Simulation summary

According to r²SCAN, Si segregated at the Σ5 (310)[001] symmetric tilt grain boundary in fcc Al (area per solute atom of 1.01 nm²) (remark: not checked against measurements) has a solute segregation energy at the fracture surface, lowest-energy site of both surfaces, relative to a substitutional site in bulk Al (negative means attraction to the surface) of -0.54 eV.
According to r²SCAN, magnesium at the coincidence-lattice interface of aluminum (111) with the titanium-terminated (111) face of TiN (areal solute density 1/0.90 nm⁻², commensurate 13:12 surface cells, θ = 16.1°, ε(TiN) = -1.7%, -1.7%) (remark: not checked against measurements; an idealized interface, with no sites tried inside the TiN; the fracture surfaces are metastable; the conductor would break within itself first) has a free-surface segregation energy in aluminum, solute on the Al fracture surface, referenced to a bulk substitutional site (negative if bound) of -0.92 eV.